We ran r2SCAN+U on CsV2F6 in Imma, No. 74 and found that its ρ_calc is 4.00 g/cc, its formation energy with respect to competing phases is -35 meV/atom and its density of states at the Fermi level is 0.18 per eV per atom. Measurements on Ti3O5 (C2/m) find a formation enthalpy of -586.9 kcal/mol (298 K). We ran r2SCAN+U on Ti3O5 in Cmc21 and found that its enthalpy of formation is -3.22 eV atom⁻¹. When BaGeP3 in Cmcm, No. 63 is calculated with r²SCAN, the average volume per atom is 26.5 Å³/atom. When Ni2IrO5 in C2/m, No. 12 is calculated with r2SCAN+U, the ρ_calc is 7.25 g/cc, the formation energy with respect to competing phases is 366 meV/atom and the density of states at the Fermi level is 0.06 per eV per atom.